First-principles data

initially bare Rh(111), after adsorbing 8.0 N per nm², reaction N(g) → N(surface), 0.75 nm² cell
functional: r2SCAN+rVV10
remark: this method missed its lab check; r2SCAN+rVV10's magnetism here may be an artefact
mean reaction energy (from zero up to this coverage): -4.89 eV

Cl adsorbed on clean Au(100), coverage 8.9 nm⁻², reaction 1/2 Cl2(g) → Cl(surface), 1.34 nm² surface cell
functional: rev-vdW-DF2//r2SCAN+rVV10
remark: r2SCAN+rVV10 missed its lab check; a rebuilt layer, which a real surface needn't reach
mean reaction energy (from zero up to this coverage): -0.96 eV
mean reaction energy (from 5.9 per nm² up to this coverage): -0.41 eV

GaN(0001), with three F for every four top Ga atoms, after replacing 1.0 N per nm² by 3 F each, reaction N(surface) + 3 HF(g) → 3 F(surface) + NH3(g), 1.05 nm² cell
functional: HSE06//r2SCAN+rVV10
remark: not checked against measurements; a rebuilt layer, which a real surface needn't reach; the polar slab has an unscreened field
mean reaction energy (from zero up to this coverage): -2.37 eV

initially bare MgO(100) after substitution of 5.7 O per nm², each by 2 Br, reaction O(surface) + Br2(g) → 2 Br(surface) + 1/2 O2(g), 1.41 nm² surface cell
functional: r2SCAN+rVV10
remark: not checked against measurements; a rebuilt layer, which a real surface needn't reach
mean reaction energy (from zero up to this coverage): 0.52 eV